formula  space group  theory  result
calcium gallium oxide Ca$_{2}$Ga$_{2}$O$_{5}$  Ima2  r²SCAN  formation energy per atom -2.63 eV/atom
indium niobium sulfide In$_{2}$Nb$_{3}$S$_{6}$  P$\bar{6}$2m  r²SCAN  formation energy per atom -1.03 eV/atom
Mg2AgCd8  P4/mmm  r²SCAN  volumetric mass density 7.39 g/cm³; formation energy ΔE$_{cp}$ relative to the most competing phases 25 meV per atom; cohesive energy of the solid 1.39 eV/atom; DOS(E$_{F}$) 0.31 per eV per atom
lithium copper oxide LiCuO  I4/mmm  HSE06  calculated bandgap energy 2.30 eV